First-principles data

1. CsRbCdHgSb2 (space group P3m1), Ga substituting for Hg, 1 in 4: DFT (PBEsol) (remark: doubtful: this method may have relaxed the cell to another structure than the given one) ΔE<sub>sub</sub> 0.57 eV